Calculated properties

LAK gives a substitutional As impurity at the S site (next to 3 Ta) in TaNbS<sub>4</sub> (P6<sub>3</sub>/mmc) (12.5% As doping) a mean density of states in a window of roughly ±0.4 eV centred on E<sub>F</sub> of 0.511 states/eV per atom.